Calculated properties

With r2SCAN+rVV10 with HSE06 band edges, we obtain for trigonal BaMg<sub>2</sub>As<sub>2</sub>(0001) covered by wurtz-stannite Cu<sub>2</sub>MgSiS<sub>4</sub>(010) a valence band offset E<sub>v</sub>(Cu<sub>2</sub>MgSiS<sub>4</sub>) − E<sub>v</sub>(BaMg<sub>2</sub>As<sub>2</sub>) of -0.829 eV and a conduction band offset E<sub>c</sub>(Cu<sub>2</sub>MgSiS<sub>4</sub>) − E<sub>c</sub>(BaMg<sub>2</sub>As<sub>2</sub>) of 0.705 eV.
Calculations on 1L-MoSeTe/1L-Mo<sub>0.5</sub>W<sub>0.5</sub>Se<sub>2</sub> with r2SCAN+rVV10 with HSE06 band edges (remark: this method failed a lab check: barrier for holes) yield a valence band offset E<sub>v</sub>(Mo<sub>0.5</sub>W<sub>0.5</sub>Se<sub>2</sub>) − E<sub>v</sub>(MoSeTe) of -0.389 eV.
Calculations on InP(110) with a ZrSi<sub>2</sub> overlayer with r2SCAN with HSE06 band edges (remark: this method failed a lab check: a barrier's change between two contacts on one III–V crystal; this method failed a lab check: a barrier's change between two nitrides or other such compounds on Si or Ge) yield an E<sub>c</sub> − E<sub>F</sub> at the interface of -0.147 eV and an E<sub>F</sub> − E<sub>v</sub> at the interface of 1.48 eV.
With r2SCAN+rVV10, we obtain for a bcc K(110)/monoclinic Y<sub>2</sub>SiO<sub>5</sub>(20-1) stack (remark: this method failed a lab check: work of separation) a W<sub>sep</sub> of 0.653 J m-2.
With r²SCAN, we obtain for GaSiO<sub>3</sub> in P-31m, No. 162 a G of 80 GPa and a Young's modulus of 205 GPa.
Calculations on a tetragonal Pd<sub>4</sub>Se(001)/orthorhombic BiVO<sub>4</sub>(010) stack with r2SCAN+rVV10 yield a shortest distance across the interface of 2.12 Å and an interfacial dipole shift of -0.491 eV.
With r2SCAN+rVV10, we obtain for P21/m MoTe2(001) on I41/amd Mo2N(001) a W<sub>sep</sub> of 1.45 J m-2, a shortest distance across the interface of 2.68 Å and a Φ(MoTe<sub>2</sub>) − Φ(Mo<sub>2</sub>N) of 1.01 eV.
With r2SCAN+rVV10, we obtain for Fm-3m PrH2(111) on P63/mcm Zr5Al3C(10-10) a W<sub>sep</sub> of 1.77 J m-2, a shortest distance across the interface of 1.87 Å and a Φ(PrH<sub>2</sub>) − Φ(Zr<sub>5</sub>Al<sub>3</sub>C) of -1.68 eV.
With r2SCAN+rVV10 with HSE06 band edges, we obtain for tetragonal RbAlF<sub>4</sub>(001) contacted by fcc Al(100) (remark: this method failed a lab check: a barrier's change between two metals on one substrate) an E<sub>c</sub> − E<sub>F</sub> at the interface of 6.46 eV and an E<sub>F</sub> − E<sub>v</sub> at the interface of 3.20 eV.
Calculations on the InGaN (12.5% In)/AlGaN (43.75% Al) heterojunction on GaN(10−10) with HSE06 + spin-orbit coupling (remark: this method failed a lab check: barrier for holes) yield a valence band offset E<sub>v</sub>(In<sub>0.125</sub>Ga<sub>0.875</sub>N) − E<sub>v</sub>(Al<sub>0.4375</sub>Ga<sub>0.5625</sub>N) of 0.415 eV.
With r2SCAN+rVV10, we obtain for a cubic MgS(100)/cubic SiC<sub>2</sub>N<sub>4</sub>(110) stack a W<sub>sep</sub> of 0.626 J m-2, a shortest distance across the interface of 2.09 Å and an interfacial dipole shift of -0.471 eV.
Calculations on dihafnium sulfide in P6<sub>3</sub>/mmc, No. 194 with r²SCAN yield an energy released on reaction with solid magnesium of 0.00 eV per Mg atom and a weight gain in the first step of magnesium uptake of 0.0 %.